According to r2SCAN, a free-standing (001) nanofilm (thickness 0.21 nm) of titanium disilicide (TiSi₂) (Fddd) (1-atomic-layer slab, shortest axis a, longest axis c) (remark: this method missed its lab check on elements' work functions; magnetic here, unlike the bulk, perhaps spuriously) has a work function of 4.08 eV.

At the rev-vdW-DF2 with HSE06 band edges level, Nb replacing Hf (Nb_Hf) in hafnium oxide (HfO₂) (P4₂/nmc) (using elemental reference phases for the atomic chemical potentials) (remark: not checked against measurements) shows an E_form (EF at midgap) of 2.33 eV and a lowest-formation-energy charge state at midgap of 1 e.

At the rev-vdW-DF2 level, the reaction Ti(N(CH3)2)3Cp(g) + 8 Al(CH3)2Cl(g) + 9/2 H2(g) → Al3Ti(s) + AlCp(g) + 4 Al(CH3)Cl2(g) + 3 CH3NCH2(g) + 12 CH4(g) (remark: this method missed its lab check, putting depositions too far uphill) shows a reaction energy (electronic) of -2.22 eV, a ΔrG at 200 °C, pi = 1 bar for every gas of -4.82 eV, a ΔrG at 300 °C, pi = 1 bar for every gas of -5.44 eV and a ΔrG at 400 °C, pi = 1 bar for every gas of -6.03 eV.

At the DD-PBE0 level, fluorine substituting for oxygen in amorphous gallium zinc oxide with Ga:Zn = 1:2 (original O-site coordination: 1 Ga + 2 Zn at 1.82, 1.92 and 1.99 Å, respectively) (remark: a learned potential made the glass; not checked against measurements; one site in one model) shows a reaction energy for filling the oxygen vacancy with ½F₂ (charge state 0 → +1, Fermi level at the CBM, negative if favorable) of -4.00 eV and a reaction energy for filling the oxygen vacancy with ½F₂ (charge state +2 → +1, Fermi level at the CBM, negative if favorable) of -6.30 eV.

At the transition-state theory on r2SCAN+rVV10 level, the etch step *NH + HBr(g) → Br (on 1 Zr) + *NH-H (HBr splitting its H-Br bond; once the site has reacted with 1 HBr) on bare ZrN(100) surface (lateral cell area of 1.36 nm²) (remark: not checked against measurements; a barrierless path may exist) shows a base-10 logarithm of the forward rate constant in s⁻¹ at 25 °C, with the adsorbed state as the initial state of 4.8, a base-10 logarithm of the forward rate constant in s⁻¹ at 250 °C, with the adsorbed state as the initial state of 8.4 and a base-10 logarithm of the forward rate constant in s⁻¹ at 600 °C, with the adsorbed state as the initial state of 10.3.

According to RPBE//rev-vdW-DF2, the reaction cyclo[C(CH2CH3)(Si)CHCHCHCH]* → (EtCp)* + Si* on Ni/Si-terminated NiSi(010) (axes b < a < c) (remark: not checked against measurements) has a reaction energy E_rxn, non-interacting separate adsorbates of -0.47 eV.

At the harmonic transition-state theory on RPBE//rev-vdW-DF2 level, O₂(ads) → 2 O(ads) on Cp-covered Rh(111) (1.9 Cp nm⁻²) (simulation cell of 1.57 nm² in the surface plane) (remark: any barrier to entering the layer is left out) shows a log10(reaction probability per collision from the gas) at 300 °C, site blocking by the layer ignored of 0.0.

According to transition-state theory on optB88-vdW//r2SCAN+rVV10, tetrakis(dimethylamido)hafnium adsorbed on a full inhibitor layer of trimethoxy(propyl)silane (bound by Si(nPr)(OMe)3 + H* → SiC5H13O2* + CH4O; 1.8 per nm²) on TiN(111) with θ(O) = 1 at the next N sites and θ(H) = 1/3 on top of the O (1.62 nm² slab cell, gas phase at 10 Pa) (remark: not checked against measurements; with estimated vibrations) has a log10 of the equilibrium fractional coverage by the intact molecule at 250 °C, ignoring reactions of -4.3.

At the r2SCAN+rVV10 level, TaCl₅ on AlN(0001) where each top Al atom carries either NH₂ (three in four) or NH₃ (one in four) (undissociated, 1.00 molecules/nm²) (remark: the slab has an unscreened polarization field) shows a minimum Ta-N distance between adsorbate Ta and surface N of 3.05 Å, a shortest H···Cl hydrogen-bond distance (surface N-H donor) of 2.59 Å and a largest Ta-Cl bond length change upon adsorption of 0.064 Å.

According to rev-vdW-DF2 on r2SCAN+rVV10 geometries, one N2 molecule in organosilicate glass (SiCOH) with one methyl group to each Si (modelled as Si22C22O33H66) (at one cell's lowest site, centred 2.64 Å from the nearest atom of the undisturbed glass, closest contact N to H 2.56 Å) (remark: not checked against measurements; the glass is a bond-switching model) has an E_sol (vs. free gas, < 0 if bound) of -0.20 eV.

According to ωB97M-V//ωB97X-D3(BJ), the gas-phase dissociation IrS2⁻ → IrS + S⁻ (remark: not checked against measurements; unsure, as CCSD(T) disagrees) has an energy of dissociation at 0 K of 4.85 eV.

At the ωB97M-V//PBE0-D3(BJ) level, the gas-phase reaction MoI4 + SiH4 → MoHI3 + SiH3I (remark: not checked against measurements; oxidative addition wasn't searched) shows an apparent enthalpy barrier of the single step at 298 K, relative to infinitely separated reactants of 85.1 kJ/mol, a ΔG‡ (298 K, 1 bar), one step, relative to separated reactants of 126 kJ/mol, a ΔG‡ (500 K, 1 bar), one step, relative to separated reactants of 154 kJ/mol and a ΔG‡ (700 K, 1 bar), one step, relative to separated reactants of 182 kJ/mol.

According to ωB97M-V//PBE0-D3(BJ), the gas-phase reaction Sr(iPr-amd)2 + H2O → Sr(OH)(iPr-amd) + HiPr-amd (iPr-amd: N,N'-diisopropylacetamidinato) (remark: not checked against measurements; the saddle lies below the separated products; the reactants first form a complex; the barrier from the reactants' complex may be much higher) has an apparent enthalpy barrier of the single step at 298 K, relative to infinitely separated reactants of -75.2 kJ/mol, a ΔG‡ (298 K, 1 bar), one step, relative to separated reactants of -26 kJ/mol, a ΔG‡ (500 K, 1 bar), one step, relative to separated reactants of 9 kJ/mol and a ΔG‡ (700 K, 1 bar), one step, relative to separated reactants of 42 kJ/mol.

At the ωB97X-D3(BJ) level, the reactant complex of the gas-phase ligand exchange MoH2Cp2 + Al(CH3)3 → MoH2(CH3)Cp + Al(CH3)2Cp (multiplicity = 1) shows an entropy difference ΔS vs. free reactants (298 K, 1 bar) of -186.3 J/(mol K), a length of the additional Mo-Al bond between the two reactants of 3.05 Å, a Mayer bond order (MBO) of the additional Mo–Al bond linking the reactants of 0.31, a length of the additional H-Al bond between the two reactants of 1.96 Å, a Mayer bond order (MBO) of the additional H–Al bond linking the reactants of 0.17 and a q_Hirshfeld (first reactant fragment) of 0.37 e.

According to B2GP-PLYP-D3(BJ)//ωB97X-D3(BJ), the gas-phase electron-impact dissociative ionization e + SiFClBrI → SiFBrI⁺ + Cl + 2e (remark: not checked against measurements) has a thermochemical reaction threshold ΔE(0 K) of 12.21 eV.

According to scalar-relativistic CCSD(T), an isolated pair of neutral K and Mo atoms (lowest electronic state found, spin-unrestricted) (remark: unlike r2SCAN's) has a N↑ − N↓ at 1.8 Å separation of 3.